Computed values

H diffusion along the Σ9 (221)[1-10] symmetric tilt grain boundary in fcc Rh was studied in RPBE (remark: the same calculation in r2SCAN missed its lab check), where its activation energy Q for diffusion parallel to [1-10], incl. any defect formation equals 0.09 eV, its activation energy Q for diffusion parallel to [11-4], incl. any defect formation equals 0.50 eV, its activation energy in the easiest direction minus the bulk value equals -0.29 eV and its segregation-corrected activation energy difference, Q<sub>gb</sub> + E<sub>seg</sub> − Q<sub>bulk</sub> (easiest direction) equals -0.56 eV. Mo self-diffusion along the Σ11 (113)[1-10] symmetric tilt grain boundary in bcc Mo was studied in r²SCAN (remark: this method missed its lab check), where its activation energy Q for diffusion parallel to [1-10], incl. any defect formation equals 2.02 eV, its activation energy Q for diffusion parallel to [33-2], incl. any defect formation equals 2.27 eV and its activation energy in the easiest direction minus the bulk value equals -2.39 eV. Within PBEsol, W self-diffusion along the Σ19 (116)[1-10] symmetric tilt grain boundary in bcc W (remark: the same calculation in r2SCAN missed its lab check) is found to have an activation energy Q for diffusion parallel to [1-10], incl. any defect formation of 1.63 eV and an activation energy Q for diffusion parallel to [33-1], incl. any defect formation of 2.41 eV. Cr diffusion along the Σ7(321)[-111] STGB in fcc Au was studied in RPBE (remark: the same calculation in r2SCAN missed its lab check; may depend on the cell's width), where its activation energy Q for diffusion parallel to [1-45], incl. any defect formation equals 0.80 eV, its activation energy in the easiest direction minus the bulk value equals -0.37 eV and its segregation-corrected activation energy difference, Q<sub>gb</sub> + E<sub>seg</sub> − Q<sub>bulk</sub> (easiest direction) equals -0.38 eV. bulk diffusion of Se in fcc Ag was studied in RPBE (remark: the same calculation in r2SCAN missed its lab check), where its E<sub>a</sub> (diffusion, incl. any defect formation) equals 0.97 eV. Within r²SCAN, Ti diffusion in bulk hcp Ru (remark: this method missed its lab check) is found to have an E<sub>a</sub> (diffusion, incl. any defect formation) of 5.06 eV. Ni diffusion along the Σ5 (001) twist grain boundary in fcc Cu was studied in r²SCAN (remark: this method missed its lab check; may depend on the cell's width), where its activation energy Q for diffusion parallel to [310], incl. any defect formation equals 1.00 eV, its activation energy Q for diffusion parallel to [-130], incl. any defect formation equals 1.00 eV, its activation energy in the easiest direction minus the bulk value equals -1.28 eV and its segregation-corrected activation energy difference, Q<sub>gb</sub> + E<sub>seg</sub> − Q<sub>bulk</sub> (easiest direction) equals -1.27 eV. Within r²SCAN, Cu diffusion along the Σ7 (321)[-111] symmetric tilt grain boundary in fcc Al (remark: this method missed its lab check) is found to have an activation energy Q for diffusion parallel to [-111], incl. any defect formation of 1.10 eV, an activation energy Q for diffusion parallel to [1-45], incl. any defect formation of 1.10 eV, an activation energy in the easiest direction minus the bulk value of -0.28 eV and a segregation-corrected activation energy difference, Q<sub>gb</sub> + E<sub>seg</sub> − Q<sub>bulk</sub> (easiest direction) of -0.73 eV. Al diffusion along the coincidence interface of Cu(111) with Ta-terminated WC-type TaN(0001) (matched at 4:3 surface cells, rotated by 30°, TaN strained by -0.6% and -0.6%) was studied in r²SCAN (remark: this method missed its lab check; an idealized interface), where its activation energy Q for diffusion parallel to [-101], incl. any defect formation equals 1.19 eV and its activation energy Q for diffusion parallel to [1-21], incl. any defect formation equals 1.19 eV.